* a-InGaZnO4 (low density, 5.53 g/cc), O vacancy (charge +1; the missing O was bonded to 2 Ga and 2 Zn; nearest metals Zn at 1.8 Å, Ga at 2.1 Å, Ga at 2.4 Å, Zn at 2.6 Å and Ga at 3.1 Å): HSE06 (remark: not checked against measurements; a learned potential made the glass) energy relative to the average of the two neighboring charge states (positive if this form is never stable) 1.31 eV
* amorphous Ga-Zn oxide (Ga:Zn = 1:1), O vacancy (charge +1; the missing O was bonded to 3 Ga; nearest metals Ga at 1.9 Å, Ga at 2.3 Å, Zn at 2.8 Å, Ga at 3.0 Å and Zn at 3.4 Å): HSE06 (remark: not checked against measurements; a learned potential made the glass) energy relative to the average of the two neighboring charge states (positive if this form is never stable) 1.29 eV
* amorphous multicomponent oxide with In, Ga and Zn cations in a mole ratio of 1:3:6, O vacancy (charge +1; the missing O was bonded to 2 Ga and 1 Zn; nearest metals Ga at 1.5 Å, Ga at 1.6 Å, Zn at 3.0 Å, Zn at 3.1 Å and Zn at 3.5 Å): HSE06 (remark: not checked against measurements; a learned potential made the glass) energy relative to the average of the two neighboring charge states (positive if this form is never stable) 0.94 eV